Calculated properties

At the HSE06-D3(BJ)//r2SCAN+rVV10 level, the etch step (*O)3Hf(OH) + HF(g) + H2O(g) → (*O)3HfF + H2O(g) + H2O(g) (HF replacing OH, with H2O as the proton's relay; Hf in place of the reacting Si atom) on α-cristobalite SiO2(101) surface with 4.9 single silanols/nm² (lateral cell size: 1.63 nm²) (remark: r2SCAN+rVV10 missed its lab check on barriers; a barrierless path may exist; the saddle may be that of another motion) shows an activation barrier (from an intermediate) of 0.60 eV, a barrier height relative to the separated reactants of -1.49 eV, an activation energy Ea of the reverse reaction from an intermediate of 0.77 eV and a ΔE_overall (maximum of later-state minus earlier-state energy, incl. desorption) of 1.61 eV.